Computed values

crystal  symmetry  system  functional  remark  result  expt.
Al4RhRu3  Im-3m  -  rVV10  doubtful  density of electronic states g(E) within roughly 0.4 eV on either side of the Fermi level 0.671 states/eV per atom  -
MnPd2  Pnma  +2% (001) biaxial strain  DFT (LDA)  -  density of electronic states g(E) within roughly 0.4 eV on either side of the Fermi level 0.583 states/eV per atom; highest spin moment of any atom 3.655 Bohr magnetons  unstrained MnPd2 (orthorhombic, Pnma): ordered moment 4 μB (powder, for Mn, sample with 32 at% Mn, neutron diffraction)